Calculated properties

Formula	Space group	Case	Method	Result
BaP8	P-1	O on P's site, site 2i at 0.1 0.38 0.67	hybrid DFT (HSE06)	(-1/+1) thermodynamic transition level above the valence band edge 0.55 eV; (-1/+1) thermodynamic transition level below the conduction band edge 0.90 eV
HgCd3Te4	P-43m	Cd_i	hybrid DFT (HSE06)	(+1/+2) thermodynamic transition level above the valence band edge 1.09 eV; (+1/+2) thermodynamic transition level below the conduction band edge 0.03 eV; (0/+1) thermodynamic transition level above the valence band edge 1.12 eV; (0/+1) thermodynamic transition level below the conduction band edge 0.00 eV